DFT results

RPBE predicts that S trapped at a vacancy in Co (P63/mmc) (ferromagnetic, S next to 12 Co) has a vibrational energy ħω of S in the fixed host (lowest of three modes) of 8 meV, a vibrational energy ħω of S in the fixed host (middle of three modes) of 8 meV and a vibrational energy ħω of S in the fixed host (highest of three modes) of 12 meV.